Calculated properties

| Compound | Space group | System | Theory | Remark | Result |
|---|---|---|---|---|---|
| In2SeS | P3m1 | - | r²SCAN0 | - | theoretical largest gap near E_F 2.113 eV; theoretical gap between the highest occupied and lowest unoccupied levels 2.113 eV |
| RuLaBa2O6 | R-3 | La_Ba^0, 30-atom simulation cell | BEEF-vdW | not the ground state; doubtful: the moment doesn't fit the electron count, so bands are partly filled on this k-mesh | net spin magnetisation per cell 5.042 Bohr magnetons; largest atomic spin magnetic moment 1.889 Bohr magnetons |
| PtAcI | - | Br_I in a sheet, dopant: Br, 25% | HSE06 | - | average distance from the impurity site to the 3 nearest atoms 3.230 Å |
| GeSSe | P2_1/c | two-dimensional (2D) nanosheet, 1L | SCAN+rVV10 | doubtful: it includes the strain energy of another functional's geometry | formation energy -0.3 eV per atom |
| V5Nb5TiTa | P2/m | - | r²SCAN | - | calculated density 8.178 g/cm3; average nearest-neighbor distance ⟨d_NN⟩ 2.681 Å; a 5.564 Å; cell parameter along the b axis 4.396 Å; lattice parameter c 7.873 Å; conventional-cell β 90.98 deg |
| Au2GeBi2 | P-1 | - | HSE06 | - | density of states within about 0.2 eV of the Fermi energy 0.360 states/eV per atom |
| FeTa5 | C2/m | - | HSE06 | - | formation energy 0.0 eV per atom |
| Sc2MgSe (11-20) surface | R-3m | 9.0 Å slab | r²SCAN+D3(BJ)-ATM | - | density of states within about 0.2 eV of the Fermi energy 0.814 states/eV per atom |